{"formula": "parallel bilayer of Bi2Se3 on InSe sliding from AbbA BcAbC to AbbA CaBcA stacking", "case": "stacking notation starts at the bottom, capitals mark anions, common in-plane lattice imposed on the layers", "xc": "LDA", "remark": "not checked against measurements", "unit-cell parameter [Å]": 4.020, "Δ(V_vac,top − V_vac,bottom) [mV]": 31.2, "2D switchable OOP polarization (half the absolute change in dipole moment per area) [pC/m]": 0.138, "sliding barrier (out of AbbA CaBcA stacking) [meV per unit cell]": 27.82, "sliding barrier per area (out of AbbA CaBcA stacking) [meV/Å²]": 1.988, "sliding barrier (out of AbbA BcAbC stacking) [meV per unit cell]": 23.86}
{"formula": "parallel bilayer of boron phosphide on WS2 sliding from AbA Bc to AbA Ca stacking", "case": "stacking notation starts at the bottom, capitals mark anions, common in-plane lattice imposed on the layers", "xc": "r2SCAN+rVV10", "remark": "not checked against measurements", "unit-cell parameter [Å]": 3.186, "biaxial strain in the WS2 layer [%]": 0.40, "biaxial strain of the boron phosphide layer [%]": -0.40, "interlayer binding energy (in AbA Bc stacking) [meV/Å²]": 20.07}
{"formula": "parallel bilayer of GaSe-type AlS on H-MoTe2 sliding from AbA BccB to AbA CaaC stacking", "case": "stacking notation starts at the bottom, capitals mark anions, common in-plane lattice imposed on the layers", "xc": "rev-vdW-DF2", "remark": "not checked against measurements", "unit-cell parameter [Å]": 3.545, "Δ(V_vac,top − V_vac,bottom) [mV]": -10.1, "2D switchable OOP polarization (half the absolute change in dipole moment per area) [pC/m]": 0.045}
{"formula": "antiparallel bilayer of WSe2 sliding from AbA BaB to AbA CbC stacking", "case": "sites labeled bottom to top, uppercase for anions and lowercase for cations", "xc": "rev-vdW-DF2", "remark": "not checked against measurements", "lattice const. (fixed to the 1L value) [Å]": 3.299}
{"formula": "4-layer stack of BN in Ab Bc Ca Bc stacking", "case": "sites labeled bottom to top, uppercase for anions and lowercase for cations", "xc": "optB86b-vdW", "remark": "not checked against measurements", "lattice const. (fixed to the 1L value) [Å]": 2.510, "Eb per interface [meV/Å²]": 25.32, "electrostatic potential offset between vacuum plateaus (top minus bottom) [mV]": 145.8, "OOP 2D polarization (positive when pointing up) [pC/m]": 1.291}
{"formula": "antiparallel bilayer of MoSi2N4 sliding from AbBcBbA BaAcAaB to AbBcBbA CbBaBbC stacking", "case": "sites labeled bottom to top, uppercase for anions and lowercase for cations", "xc": "LDA", "remark": "not checked against measurements", "lattice const. (fixed to the 1L value) [Å]": 2.878, "sliding barrier (out of AbBcBbA BaAcAaB stacking) [meV per unit cell]": 39.06, "sliding barrier per area (out of AbBcBbA BaAcAaB stacking) [meV/Å²]": 5.443, "sliding barrier (out of AbBcBbA CbBaBbC stacking) [meV per unit cell]": 0.20, "peak interlayer shear stress (out of AbBcBbA BaAcAaB stacking) [MPa]": 1139}
{"formula": "an antiparallel bilayer of PtSe2 sliding from AbC AcB to AbC BaC stacking", "case": "under a vertical pressure of 1 GPa, sites lettered from the bottom, anions in capitals", "xc": "LDA", "remark": "not checked against measurements", "lattice const. (fixed to the 1L value) [Å]": 3.679, "Δ(V_vac,top − V_vac,bottom) [mV]": -240.0, "2D switchable OOP polarization (half the absolute change in dipole moment per area) [pC/m]": 1.063, "interlayer slip barrier [meV per unit cell]": 47.16, "barrier height per unit area along the sliding path [meV/Å²]": 4.024, "maximum shear stress along the interlayer sliding path [MPa]": 956}
{"formula": "R-type 2L-MoS2 in a sliding-induced stacking transition from AbA BcB to AbA CaC", "case": "sites labeled bottom to top, uppercase for anions and lowercase for cations", "xc": "rev-vdW-DF2", "remark": "not checked against measurements", "lattice const. (fixed to the 1L value) [Å]": 3.163, "Δ(V_vac,top − V_vac,bottom) [mV]": 125.3, "2D switchable OOP polarization (half the absolute change in dipole moment per area) [pC/m]": 0.555, "monolayer 2D elastic constant C11 [N/m]": 137.9, "monolayer 2D elastic constant C12 [N/m]": 32.2}
{"formula": "4-layer stack of InSe in AbbA BccB AbbA BaaB stacking", "case": "sites labeled bottom to top, uppercase for anions and lowercase for cations", "xc": "r2SCAN+rVV10", "lattice const. (fixed to the 1L value) [Å]": 4.005}
{"formula": "AP-stacked bilayer SnSe2 along the sliding path from AbC AcB to AbC BaC", "case": "under -2% biaxial strain, stacking listed bottom to top, anions in uppercase", "xc": "rev-vdW-DF2", "remark": "not checked against measurements", "lattice constant set equal to that of the correspondingly strained monolayer [Å]": 3.762, "Δ(V_vac,top − V_vac,bottom) [mV]": -50.3, "2D switchable OOP polarization (half the absolute change in dipole moment per area) [pC/m]": 0.223, "monolayer 2D elastic constant C11 [N/m]": 72.4, "monolayer 2D elastic constant C12 [N/m]": 19.8}
{"formula": "van der Waals stack of 7 WS2 sheets in the order AbA, BcB, CaC, AbA, BcB, CaC, AbA", "case": "sites labeled bottom to top, uppercase for anions and lowercase for cations", "xc": "optB86b-vdW", "remark": "not checked against measurements", "lattice const. (fixed to the 1L value) [Å]": 3.168, "Eb per interface [meV/Å²]": 25.16, "electrostatic potential offset between vacuum plateaus (top minus bottom) [mV]": -345.4, "OOP 2D polarization (positive when pointing up) [pC/m]": -3.058}
{"formula": "MoSe2/MoSe2/WSe2 trilayer (bottom to top) with AbA CaC AbA stacking", "case": "stacking notation starts at the bottom, capitals mark anions, common in-plane lattice imposed on the layers", "xc": "rev-vdW-DF2", "remark": "not checked against measurements", "unit-cell parameter [Å]": 3.296, "Eb per interface [meV/Å²]": 22.51, "electrostatic potential offset between vacuum plateaus (top minus bottom) [mV]": 42.1, "OOP 2D polarization (positive when pointing up) [pC/m]": 0.373}
{"formula": "bilayer of α-In2Se3-type In2S3 (fourfold side up) on α-In2Se3-type In2S3 (fourfold side down) sliding from AbBcA BaCcB to AbBcA CbAaC stacking", "case": "sites labeled bottom to top, uppercase for anions and lowercase for cations", "xc": "optB86b-vdW", "remark": "not checked against measurements; a layer's own planes slip at some shifts, so it may keep its form only by symmetry", "lattice const. (fixed to the 1L value) [Å]": 3.882, "Δ(V_vac,top − V_vac,bottom) [mV]": -18.2, "2D switchable OOP polarization (half the absolute change in dipole moment per area) [pC/m]": 0.081}
{"formula": "antiparallel bilayer of boron phosphide on MoS2 sliding from AbA Ba to AbA Cb stacking", "case": "stacking notation starts at the bottom, capitals mark anions, common in-plane lattice imposed on the layers", "xc": "r2SCAN+rVV10", "remark": "not checked against measurements", "unit-cell parameter [Å]": 3.185, "biaxial strain in the MoS2 layer [%]": 0.45, "biaxial strain of the boron phosphide layer [%]": -0.41, "Δ(V_vac,top − V_vac,bottom) [mV]": 123.8, "2D switchable OOP polarization (half the absolute change in dipole moment per area) [pC/m]": 0.548, "interlayer binding energy (in AbA Cb stacking) [meV/Å²]": 20.28}
{"formula": "AbA BcB CaC AbA BcB CaC AbA BcB-stacked 8-layer MoSe2", "case": "sites labeled bottom to top, uppercase for anions and lowercase for cations", "xc": "rev-vdW-DF2", "remark": "not checked against measurements", "lattice const. (fixed to the 1L value) [Å]": 3.294, "Eb per interface [meV/Å²]": 22.61, "electrostatic potential offset between vacuum plateaus (top minus bottom) [mV]": -385.4, "OOP 2D polarization (positive when pointing up) [pC/m]": -3.412}
{"formula": "stack of α-In2Se3 (fourfold side up), α-In2Se3 (fourfold side down) and α-In2Se3 (fourfold side down) (bottom to top) in AcBbA CbBaC AbBcA stacking", "case": "sites labeled bottom to top, uppercase for anions and lowercase for cations", "xc": "rev-vdW-DF2", "remark": "not checked against measurements", "lattice const. (fixed to the 1L value) [Å]": 4.057}